DFT results

| Crystal | Symmetry | Case | Theory | Isotropic ¹³C hyperfine coupling a [MHz] | Axial ¹³C hyperfine coupling b (A∥ = a + 2b) [MHz] | Net spin on the atom (in its Voronoi cell) [electrons] | Net s spin on the atom (in its PAW sphere) [electrons] | Net p spin on the atom (in its PAW sphere) [electrons] |
|---|---|---|---|---|---|---|---|---|
| 4H-silicon carbide | #186 | complex of arsenic on the silicon site and nitrogen on the carbon site, 4H polytype, charge +1, spin 1/2, on the hexagonal site of C and the quasi-cubic site of Si, about Cs symmetry, nucleus: C with 3 Si at 1.88 to 1.90 Å and 1 As at 1.92 Å, 1.92 Å from the atom with the most spin | hybrid DFT (HSE06) | 11.6 | 6.04 | 0.059 | 0.002 | 0.025 |